Simulation summary

compound	system	functional	remark	log10 of the rate constant of the reaction from the adsorbed state in s⁻¹ (250 °C)
SiOCH, modeled as methylated amorphous SiO$_2$ with 2.8 Si-CH$_3$ and 1.4 OH per nm²	reaction RuCpEt(CO)2 → Ru(C5H5)Et(CO)* + CO (RuCpEt(CO)2 = dicarbonyl(cyclopentadienyl)(ethyl)ruthenium) at a full inhibitor layer of bis(dimethylamino)dimethylsilane (bound by SiMe2(NMe2)2 + H* → SiC4H12N* + C2H7N; 0.7 per nm²), 1.45 nm² periodic slab, gas held at 10 Pa	transition-state theory on rev-vdW-DF2//r2SCAN+rVV10	not checked against measurements; from a constrained structure, not a true saddle; one patch of a glass that a learned potential made; the slab may have a lower form; with estimated vibrations	-16.3